Simulation summary

At the r2SCAN+rVV10//rev-vdW-DF2 level, SiCl4 adsorbed on Si-terminated TaSi2(10-12) precovered with 7.9 Cl per nm² (1.53 nm² cell) (remark: the same calculation in rev-vdW-DF2 missed its lab check on clean surfaces; the surface itself rearranges; the layer rearranges into a lower form than its reference; may include a further rebuilding of the surface) shows an adsorption energy (negative if bound) of -0.38 eV and a change in adsorption energy from the clean surface (positive if weaker) of 0.04 eV.
According to rev-vdW-DF2, CH3 adsorbed on Si-terminated IrSi(011) (axes b < a < c) with 19.1 Ir per nm² adsorbed beforehand (in-plane cell area 1.57 nm²) (remark: this method missed its lab check on clean surfaces; an adsorbed state may be short-lived) has an adsorption energy (negative if bound) of -2.64 eV and a change in adsorption energy from the clean surface (positive if weaker) of 0.06 eV.
At the HSE06-D3//r2SCAN+rVV10 level, InMe3 adsorbed on AlN(10-10), with one NH2 on each top Al and one H on each top N (coverage 1.08 per nm², intact) (remark: not checked against measurements) shows an adsorption energy (negative if bound) of -1.12 eV.
According to r2SCAN+rVV10//rev-vdW-DF2, the HCHO adsorbate on Ir(100) (remark: the same calculation in rev-vdW-DF2 missed its lab check) has an adsorption energy (negative if bound) of -1.83 eV and a formation energy (against CH4(g), H2O(g) and H2(g)) of 0.78 eV.